BeSiSb2 (Aem2); r2SCANh (remark: doubtful: it includes the strain energy of another functional's geometry); energy relative to the I-42d ordering 29.15 meV atom⁻¹
In2V3TiSi2 (P3m1); MVS; DOS within ~0.2 eV of EF 0.573 states/eV per atom; spin polarization around the Fermi energy 19.63 %; largest single-site spin moment (m_max) 0.762 Bohr magnetons